PBE+D3(BJ) predicts that Be4TeSe3 (space group P-43m) (remark: doubtful: it includes the strain energy of another functional's geometry) has an energy of mixing from BeTe and BeSe in the F-43m structure of 30.70 meV/atom.